First-principles data

Be4 O7 Te1 in F4̄3m by DFT (r2SCAN) -> Be phonon band center 684 cm⁻¹, Te phonon band center 272 cm⁻¹, O phonon band center 535 cm⁻¹
Ca3GaN3 in Cmcm by DFT (r2SCAN) -> Ca phonon band center 216 cm⁻¹, Ga phonon band center 210 cm⁻¹, N phonon band center 416 cm⁻¹
AlB2-type tantalum diboride in P6/mmm by DFT (r2SCAN) -> Ta phonon band center 138 cm⁻¹, B phonon band center 619 cm⁻¹
Ca3 F3 N1 in Pm3̄m by DFT (r2SCAN) -> Ca phonon band center 224 cm⁻¹, N phonon band center 427 cm⁻¹, F phonon band center 226 cm⁻¹
Ba1 Ge3 in P6₃/mmc by DFT (r2SCAN) -> Ba phonon band center 78 cm⁻¹, Ge phonon band center 122 cm⁻¹
Ca1 Fe3 O5 in Cmcm by r²SCAN+U -> Ca phonon band center 231 cm⁻¹, Fe phonon band center 226 cm⁻¹, O phonon band center 407 cm⁻¹
Al1 Ca2 O6 W1 in P2₁/c by r²SCAN+U -> Ca phonon band center 211 cm⁻¹, Al phonon band center 401 cm⁻¹, W phonon band center 196 cm⁻¹, O phonon band center 446 cm⁻¹
Br6 Pb1 Rb4 in R3̄c by r²SCAN+rVV10 -> Rb phonon band center 67 cm⁻¹, Pb phonon band center 70 cm⁻¹, Br phonon band center 78 cm⁻¹